Calculated properties

gas-phase reaction CH3C(O)OH + cyclo[NHSiH2NHSiH2] → CH3C(O)OSiH2NHSiH2NH2, second reactant: a molecular model of a silazane ring of two Si; surface modeled: silicon nitride by ωB97X-D3(BJ) → d(H-O) for the reacting bond of reactant 1 0.97 Å, MBO of the reacting H–O bond in reactant 1 0.95
rhombohedral ZnInGaO₄ in R3m, rhombohedral, Nb_In, ordered model, charge +2, no free-carrier scattering, averaged over directions by HSE06 (partly with r²SCAN force constants) + T-matrix and Boltzmann transport (remark: the same calculation in r2SCAN missed its lab check on dopants that give free carriers; the defect's scattering is probably a little low; the change in the bonds probably reaches beyond the atoms calculated; the real, disordered material conducts heat much less well) → κ_lat(300 K) at a defect concentration of 1×10¹⁷ cm⁻³ 25.4 W/(m·K), lattice thermal conductivity at 300 K for a defect concentration of 1 × 10¹⁸ cm⁻³ 25.3 W/(m·K), κL at 300 K with 1 × 10¹⁹ defects/cm³ 24.4 W/(m·K), lattice heat conductivity for 1 × 10²⁰ defects per cubic centimetre at 300 K 20.2 W/(m·K), phonon heat conductivity for 1 × 10²¹ defects per cubic centimeter at 300 K 12.3 W/(m·K)
non-crystalline SiO₂ carrying 4.1 OH per nm² of surface, C atom (in C2F3O2; bonded to 3 F and C) of the adsorbed product of the step OH* + CF3COOH → O2CCF3* + H2O, coverage 0.69 per nm² by PBEsol ΔSCF on r²SCAN+rVV10 geometries (remark: its lab check passed, but had no case like this; one small patch, and a learned potential made the glass; the surface is metastable, as it has a lower form; the product may have lower forms) → carbon 1s ionisation energy referred to the adsorbate-free surface's vacuum level after calibration against a single measured line 298.22 eV
O vacancy decorated with 2 F atoms near the amorphous SiO₂/amorphous InGaZnO₄ interface, 3.3 Å into the amorphous InGaZnO4 from interface 1 by HISS (remark: one site in one model; includes a wider rearrangement of the stack; not checked against measurements) → energy required to remove 2 F as free atoms, with the charge staying at 0 9.39 eV, total binding energy with respect to 2 isolated F atoms (positive = stable), Fermi level at the a-InGaZnO₄ conduction band edge 9.39 eV
reaction CH₃C(a) → CH₂C(a) + H(a) on PtSi(011), Si termination, b < a < c axis convention by optB88-vdW//rev-vdW-DF2 (remark: the same calculation in rev-vdW-DF2 missed its lab check; the surface itself rearranges) → Ea from the adsorbed reactant 0.98 eV
Cr-substituted wurtzite AlN (25% cation-site substitution), stress-free, one quasi-random Al36Cr12N48 cell, single domain by DFT-HSE06 (remark: not checked against measurements) → e33 2.31 C/m², e31 -0.73 C/m², e15 -0.02 C/m², effective e31 of a clamped film -2.03 C/m²
the reaction hfac* + N2H4* → Hhfac* + NH2NH* on Rh(111), Hhfac: hexafluoroacetylacetone (enol), hfac: hexafluoroacetylacetonate by RPBE//rev-vdW-DF2 (remark: the saddle has no imaginary mode on a rigid slab; a lower minimum lies just before the saddle; the top lies below the separated reactants or products) → reaction barrier referenced to the separately adsorbed reactants -0.01 eV
2×1-reconstructed Si(001), otherwise H-terminated, reaction SnH3* + H* → SnH2* + H2(g) (elimination from an adsorbed fragment; the group's H leaves with the other site's H) at neighbouring atoms of two dimers in one row (Ge-SnH3 and Ge-H), 2.36 nm² cell by rev-vdW-DF2//r²SCAN+rVV10 (remark: not checked against measurements; a spin crossing wasn't calculated; its electronic state is in doubt) → activation barrier 1.50 eV, maximum uphill energy along the full pathway through desorption, from any state to any later one 1.61 eV
orthorhombic Ti₃B₄ in Immm, orthorhombic by RPBE (remark: not checked against measurements) → G/A (ballistic) across (111) 0.606 ×10¹⁵ S/m², ballistic conductance per area, mean over all planes 0.532 ×10¹⁵ S/m²
gas-phase dissociative electron attachment e⁻ + Rh(acac)(cod) → Rh(cod) + acac⁻, acac: acetylacetonato, cod: 1,5-cyclooctadiene by r²SCAN-D4//ωB97X-D3(BJ) (remark: not checked against measurements) → reaction threshold energy from thermochemistry at 0 K 1.71 eV
non-crystalline In–Ga–Zn oxide with [In]:[Ga]:[Zn] = 2:1:1, O atom (bonded to 3 In and 1 Zn; 2.73 Å from the defect) at interstitial H (charge -1; as H on metal; nearest metals In at 1.7 Å, Zn at 2.3 Å, Ga at 3.0 Å, In at 3.4 Å and In at 3.4 Å) by LAK on r²SCAN geometries (remark: such values missed their lab check; a learned potential made the glass; usually not the lowest form at this charge) → C_Q(¹⁷O) 3.10 MHz
gas-phase dissociation AlCl2(StBu) → AlCl(StBu) + Cl by ωB97M-V//ωB97X-D3(BJ) (remark: not checked against measurements) → D_0 5.07 eV
reaction CN* → C* + N* on Si-terminated IrSi(011) (axes b < a < c) by r²SCAN+rVV10//rev-vdW-DF2 (remark: not checked against measurements) → reaction energy with each species adsorbed separately 2.01 eV
non-crystalline HfO₂ with 6.7 surface OH groups per square nanometer, reaction HfCl4 → HfCl3* + Cl* at a full inhibitor layer of butylamine (bound by BuNH2 + OH* → C4H10N* + H2O; 4.2 per nm²), less one molecule per cell,, 1.19 nm² cell, gas at 10 Pa by transition-state theory on HSE06-D3(BJ)//r²SCAN+rVV10 (remark: not checked against measurements; an unconfirmed saddle; one patch of a glass that a learned potential made; with estimated vibrations) → common logarithm of the forward reaction rate coefficient (per second, from the adsorbed state) at 250 °C 8.8
the gas-phase reaction CH3CHCO → CH2CHCO + H by rev-vdW-DF2//PBE0-D3(BJ) (remark: not checked against measurements) → reaction enthalpy at 298 K 364.9 kJ/mol
Cl/Mo(321) adlayer system with atomic Cl, 1.11 nm² cell by optB88-vdW//rev-vdW-DF2 → ΔEf per adsorbate at 12.6 nm^-2 vs. Cl₂(g), mean -2.33 eV, ΔEf per adsorbate at 13.5 nm^-2 vs. Cl₂(g), mean -2.19 eV
bare Ru(0001), reaction Hf(NMe2)4 → C8H23HfN4* + H* (by C-H scission; Hf(NMe2)4 = tetrakis(dimethylamido)hafnium) at a full inhibitor layer of methanesulfonic acid (bound by MeSO3H → CH3SO3* + ½ H2; 5.7 per nm²), less one molecule per cell,, 1.57 nm² cell, gas at 10 Pa by transition-state theory on rev-vdW-DF2//r²SCAN+rVV10 (remark: not checked against measurements; the inhibitors move aside, over an unknown barrier; with estimated vibrations) → Arrhenius activation energy of the reaction from the adsorbed state at 250 °C 0.80 eV, common logarithm of the forward reaction rate coefficient (per second, from the adsorbed state) at 250 °C 5.3, log10 of the probability of reaction per gas-surface collision at 250 °C -6.5
(010) 180° DW in polar Pca21-phase Zr₀.₈₂₁Ti₀.₁₇₉O₂, with the tetragonal pattern reversed and the polar layers in register, which is locally Pbca, one random arrangement of 168 sites by r²SCAN+rVV10 → mean Zr bond length inside a domain 2.161 Å, mean Ti bond length inside a domain 2.033 Å, average bond length of Zr at the domain wall 2.159 Å
single Al atom on freestanding GaSe monolayer with one Se vacancy in the top Se layer, at the transition state for passing through by r²SCAN+rVV10 → signed height from the midplane of the layer, positive above -3.27 Å, QTAIM charge of Al 1.62 e, Hirshfeld spin population of Al, N↑ − N↓ 0.47 μB, total magnetic moment 1 μB, nearest-neighbour Al–Se distance 2.41 Å, E_def of the sheet 2.66 eV
wurtzite CdSe, Al_Cd by r²SCAN+rVV10 with HSE06 band edges (remark: this method missed its lab check) → most positive stable charge state 1 e, q_min (lowest stable charge state) 0.00 e
Gd-substituted wurtzite GaN (33.3% cation-site substitution), (0001) film at -3% biaxial strain, one quasi-random Ga32Gd16N48 cell by DFT (LDA) (remark: not checked against measurements) → piezoelectric coupling coefficient kt^2 1.5 %
gas-phase dissociative ionization e⁻ + WOCl4(OMe2) → WCl4(OMe2)⁺ + O + 2 e⁻ by ωB97M-V//ωB97X-D3(BJ) (remark: not checked against measurements) → reaction threshold energy from thermochemistry at 0 K 13.29 eV
AlN(0001), with NH2 on three in four of the top Al atoms and NH3 on the rest, carrying the product of Mo(CO)6 → Mo(CO)5* + CO, H2 adsorbed, 1.00 nm² cell by rev-vdW-DF2//r²SCAN+rVV10 (remark: not checked against measurements; the polar slab has an unscreened field) → adsorption energy of the intact molecule, negative when bound -0.08 eV
amorphous In-Ga-Zn oxide (In:Ga:Zn = 1:3:2), O atom (bonded to 2 Ga and 1 Zn; 2.98 Å from the defect) at an O vacancy (charge 0; the missing O was bonded to 3 Ga; nearest metals Ga at 1.4 Å, Ga at 1.7 Å, Ga at 1.9 Å, Zn at 3.5 Å and Zn at 3.5 Å) by LAK on r²SCAN geometries (remark: such values missed their lab check; a learned potential made the glass) → C_Q(¹⁷O) 5.10 MHz